HfTaSe4 (space group P2/m, no. 10), +2.25% [010]/[001] shear strain by PBE+D3(BJ) → electronic density of states near the Fermi level (within about 0.2 eV) 0.355 states/eV per atom, strain energy 1.903 meV per atom, σ_shear 1.210 GPa
In2CuGeO6 (space group P-6m2, no. 187), -1.2% isotropic strain within the (0001) plane by r2SCAN → lattice parameter along the a axis 3.396 Å, unit cell dimension c 11.62 Å, D_calc 6.608 g/cc, mean nearest-neighbor separation 1.949 Å, shortest O–neighbor distance in the first coordination shell 1.816 Å, longest O–X distance (X = first-shell neighbor) 2.097 Å
GaScYN3 (space group Imm2, no. 44) by SevenNet-l3i5 (machine-learned potential) (remark: without LO-TO splitting) → highest phonon wavenumber at q = 0 (without LO–TO splitting) 593 cm⁻¹
NiFeH4 (space group Cmmm, no. 65) by PBE → E_form 0.16 eV atom⁻¹